With GGA-PBE, we obtain for Lu2TaNbO8 (P2) (-0.75% uniaxial strain along [100]) a largest Lu–ligand distance in the first coordination shell of 2.573 Å and an average lateral strain of 0.285 %. Calculations on LuTa3O9 (P21/m) (-2.25% biaxial strain in the (100) plane) with r2SCAN meta-GGA yield a largest Lu–ligand distance in the first coordination shell of 2.486 Å and a lattice strain perpendicular to the (100) planes of 1.595 %.